First-principles data

DFT (r2SCAN) run on BaCr₀.₅Ru₁.₅As₂ (space group I4/mmm), random mixed crystal finished: mixing energy = 32.5 meV/atom, interaction parameter = 0.433 eV per shared site, density = 7.08 g/cm³, volume above Vegard's law = 0.1 %
DFT (r2SCAN) run on Ta₀.₅Nb₀.₅B₂ (space group P6/mmm), random mixed crystal finished: mixing energy = -3.5 meV/atom, interaction parameter = -0.042 eV per shared site, density = 9.57 g/cm³, volume above Vegard's law = 0.0 %
DFT (r2SCAN) run on MnIr₀.₅Pt₀.₅ (space group P4/mmm), random mixed crystal finished: mixing energy = 33.4 meV/atom, interaction parameter = 0.267 eV per shared site, net spin moment = 0.00 μB/atom, density = 14.59 g/cm³, volume above Vegard's law = 0.2 %
DFT (r2SCAN) run on Zr₀.₀₅Ti₀.₉₅O₂ (space group Pbca), random mixed crystal finished: mixing energy = 4.7 meV/atom, interaction parameter = 0.296 eV per shared site, density = 4.18 g/cm³, volume above Vegard's law = 0.0 %
r2SCAN+rVV10 run on Ti₀.₂₄₂Sn₀.₇₅₈Se₂ (space group P3̄m1), random mixed crystal finished: mixing energy = 36.2 meV/atom, interaction parameter = 0.591 eV per shared site, density = 5.62 g/cm³, volume above Vegard's law = 1.2 %
DFT (r2SCAN) run on Zr₅Si₁.₅Pt₁.₅ (space group P6₃/mcm), random mixed crystal finished: mixing energy = 39.4 meV/atom, interaction parameter = 0.420 eV per shared site, density = 8.37 g/cm³, volume above Vegard's law = 0.1 %
DFT (r2SCAN) run on Y₀.₇₅Sc₀.₂₅VO₄ (space group I4₁/amd), random mixed crystal finished: mixing energy = 6.2 meV/atom, interaction parameter = 0.200 eV per shared site, density = 4.14 g/cm³, volume above Vegard's law = 0.1 %
DFT (r2SCAN) run on Ca₂Ge₀.₆₂₅Si₀.₃₇₅O₄ (space group Pnma), random mixed crystal finished: mixing energy = 1.6 meV/atom, interaction parameter = 0.047 eV per shared site, density = 3.35 g/cm³, volume above Vegard's law = 0.0 %
r2SCAN+rVV10 run on Y₀.₅Sb₁.₅S₃ (space group Pnma), random mixed crystal finished: mixing energy = 20.5 meV/atom, interaction parameter = 0.274 eV per shared site, density = 4.53 g/cm³, volume above Vegard's law = -0.7 %
r2SCAN+rVV10 run on Ge0.867Ru0.133Te (space group R3m), random alloy finished: mixing energy = 9.0 meV/atom, interaction parameter = 0.155 eV per shared site, net spin moment = 0.00 μB/atom, density = 6.62 g/cm³, volume above Vegard's law = -2.2 %
DFT (r2SCAN) run on Ca0.75Y0.25Mo6S8 (space group R-3), random alloy finished: mixing energy = -0.3 meV/atom, interaction parameter = -0.025 eV per shared site, density = 5.25 g/cm³, volume above Vegard's law = 0.4 %
r2SCAN+rVV10 run on HfS₀.₇₅Se₂.₂₅ (space group P2₁/m), random mixed crystal finished: mixing energy = 7.5 meV/atom, interaction parameter = 0.053 eV per shared site, density = 6.89 g/cm³, volume above Vegard's law = 0.6 %
r2SCAN+rVV10 run on Sr₂.₆₈₈Ba₀.₃₁₂GeO (space group Pnma), random mixed crystal finished: mixing energy = 7.7 meV/atom, interaction parameter = 0.138 eV per shared site, density = 4.70 g/cm³, volume above Vegard's law = 0.1 %
r2SCAN+U run on LuNi₀.₁₂₅V₀.₈₇₅O₃ (space group Pnma), random mixed crystal finished: mixing energy = -24.1 meV/atom, interaction parameter = -1.102 eV per shared site, net spin moment = 0.38 μB/atom, density = 8.41 g/cm³, volume above Vegard's law = 0.0 %
DFT (r2SCAN) run on Y₅Ge₀.₇₅Si₂.₂₅ (space group P6₃/mcm), random mixed crystal finished: mixing energy = -0.2 meV/atom, interaction parameter = -0.003 eV per shared site, density = 4.69 g/cm³, volume above Vegard's law = 0.0 %
DFT (r2SCAN) run on NiFe₀.₅Pt₀.₅ (space group P4/mmm), random mixed crystal finished: mixing energy = -36.5 meV/atom, interaction parameter = -0.292 eV per shared site, net spin moment = 1.25 μB/atom, density = 12.46 g/cm³, volume above Vegard's law = 1.3 %
DFT (r2SCAN) run on Mn₁.₅Ti₁.₅AlC (space group Pm3̄m), random mixed crystal finished: mixing energy = 17.7 meV/atom, interaction parameter = 0.118 eV per shared site, density = 4.72 g/cm³, volume above Vegard's law = 1.4 %
r2SCAN+U run on MgCr₁.₅Ti₀.₅O₄ (space group C2/m), random mixed crystal finished: mixing energy = 6.4 meV/atom, interaction parameter = 0.119 eV per shared site, density = 4.26 g/cm³, volume above Vegard's law = 0.0 %
DFT (r2SCAN) run on Sr₀.₇₅₄Ca₀.₂₄₆O (space group Fm3̄m), random mixed crystal finished: mixing energy = 22.9 meV/atom, interaction parameter = 0.246 eV per shared site, density = 4.67 g/cm³, volume above Vegard's law = 0.4 %
r2SCAN+U run on In₂V₀.₇₅Ti₀.₂₅O₅ (space group Pna2₁), random mixed crystal finished: mixing energy = 0.0 meV/atom, interaction parameter = 0.001 eV per shared site, net spin moment = 0.09 μB/atom, density = 6.35 g/cm³, volume above Vegard's law = 0.0 %
DFT (r2SCAN) run on Ni₀.₅W₁.₅B (space group I4/mcm), random mixed crystal (remark: The cell didn't keep the structure that is given, since the atoms of one kind of site moved 0.15 Å together, so its values are those of a distorted form) finished: mixing energy = 96.9 meV/atom, interaction parameter = 0.776 eV per shared site, density = 15.2 g/cm³, volume above Vegard's law = 2.3 %
r2SCAN+rVV10 run on ZrS₀.₇₅Se₂.₂₅ (space group P2₁/m), random mixed crystal finished: mixing energy = 7.2 meV/atom, interaction parameter = 0.051 eV per shared site, density = 5.20 g/cm³, volume above Vegard's law = 0.5 %
DFT (r2SCAN) run on CaNiCoGe₂ (space group I4/mmm), random mixed crystal finished: mixing energy = 5.2 meV/atom, interaction parameter = 0.052 eV per shared site, density = 6.18 g/cm³, volume above Vegard's law = 0.6 %
DFT (r2SCAN) run on Mn₀.₂₅Al₀.₇₅B₂ (space group P6/mmm), random mixed crystal finished: mixing energy = 16.4 meV/atom, interaction parameter = 0.262 eV per shared site, density = 3.67 g/cm³, volume above Vegard's law = 1.0 %
DFT (r2SCAN) run on YS₀.₂₆₇N₀.₇₃₃ (space group Fm3̄m), random mixed crystal finished: mixing energy = 65.7 meV/atom, interaction parameter = 0.672 eV per shared site, density = 5.47 g/cm³, volume above Vegard's law = 0.7 %
DFT (r2SCAN) run on Nb1.5Hf1.5Si2 (space group P4/mbm), random alloy finished: mixing energy = -32.5 meV/atom, interaction parameter = -0.217 eV per shared site, density = 9.16 g/cm³, volume above Vegard's law = -0.5 %
DFT (r2SCAN) run on BaZr0.238Sn0.762O3 (space group Pm-3m), random alloy finished: mixing energy = -11.4 meV/atom, interaction parameter = -0.313 eV per shared site, density = 6.92 g/cm³, volume above Vegard's law = 0.0 %
r2SCAN+U run on VTiO₃ (space group C2/c), random mixed crystal finished: mixing energy = -23.0 meV/atom, interaction parameter = -0.230 eV per shared site, density = 4.66 g/cm³, volume above Vegard's law = -0.2 %
r2SCAN+rVV10 run on MoSeS (space group P6₃/mmc), random mixed crystal finished: mixing energy = 2.4 meV/atom, interaction parameter = 0.014 eV per shared site, density = 5.89 g/cm³, volume above Vegard's law = 0.6 %
DFT (r2SCAN) run on Mg₀.₃₆₇Zn₀.₆₃₃O (space group P6₃mc), random mixed crystal finished: mixing energy = -3.6 meV/atom, interaction parameter = -0.031 eV per shared site, density = 4.66 g/cm³, volume above Vegard's law = 0.1 %
DFT (r2SCAN) run on Ti₀.₅Cr₀.₅B₂ (space group P6/mmm), random mixed crystal finished: mixing energy = 27.4 meV/atom, interaction parameter = 0.329 eV per shared site, density = 4.85 g/cm³, volume above Vegard's law = 0.0 %
DFT (r2SCAN) run on Ba3V0.2Nb1.8O8 (space group R-3m), random alloy finished: mixing energy = 0.3 meV/atom, interaction parameter = 0.020 eV per shared site, density = 5.31 g/cm³, volume above Vegard's law = 0.0 %